Ni3Al (Pm-3m, cubic), bound S–vacancy pair, with the vacancy on the Ni site,, S coordinated by 8 Ni and 4 Al by r2SCAN+rVV10 on rescaled r2SCAN geometries (remark: not checked against measurements; run without spin, though r2SCAN would give the crystal moments) -> binding energy of interstitial S to the vacancy (positive if they attract, without zero-point energy) 2.78 eV, binding energy of interstitial S to the vacancy (positive if they attract, with zero-point energy from r2SCAN) 2.84 eV
Ni2Si (Pnma, orthorhombic), bound S–vacancy pair, with the vacancy on the Ni site,, lowest-energy Ni site, S coordinated by 8 Ni, one Si atom moved from its own sublattice to the Ni sublattice by PBEsol on rescaled r2SCAN geometries (remark: not checked against measurements; the small cell strains the interstitial, raising its energy; includes the vacancy's move to another kind of site) -> binding energy of interstitial S to the vacancy (positive if they attract, without zero-point energy) 2.49 eV, binding energy of interstitial S to the vacancy (positive if they attract, with zero-point energy from r2SCAN) 2.50 eV
VSi2 (P6_222, hexagonal), bound S–vacancy pair, with the vacancy on the Si site,, S coordinated by 5 V and 7 Si by r²SCAN (remark: not checked against measurements) -> binding energy of interstitial S to the vacancy (positive if they attract, without zero-point energy) 6.78 eV, binding energy of interstitial S to the vacancy (positive if they attract, with zero-point energy) 6.79 eV